Computed values

compound, symmetry, theory, atomic volume [Å³ per atom]
BO₅RuY, P1̄, r²SCAN, 10
Bi2VO4, P1, r2SCAN+U+rVV10, 16